formula; method; remark; result
reaction Mo((CH3)3CN)Cl* → Mo((CH3)3CN)* + Cl* on Mo(110); rev-vdW-DF2; this method missed its lab check; intrinsic activation energy of the surface step, from the adsorbed reactant 0.36 eV
Ru(CH2CHCHCH)(CO)3* → Ru(CO)3* + CH2CHCHCH* on Ru(0001); r2SCAN+rVV10//rev-vdW-DF2; "the same calculation in rev-vdW-DF2 missed its lab check; the barrier may be far too high, as the path may not begin at the reactant's lowest pose"; intrinsic activation energy of the surface step, from the adsorbed reactant 0.67 eV
the reaction SiO* → O* + Si* on Rh(111); RPBE//rev-vdW-DF2; -; "intrinsic activation energy of the surface step, from the adsorbed reactant 1.40 eV; E_TS relative to the gas-phase reactant -1.09 eV"
dissociation of adsorbed CH3CH2CH2 into adsorbed CH3CHCH2 and adsorbed H on the Si-terminated (021) surface of C49-TiSi2 (indexed with a < c < b); RPBE//rev-vdW-DF2; -; intrinsic activation energy of the surface step, from the adsorbed reactant 1.77 eV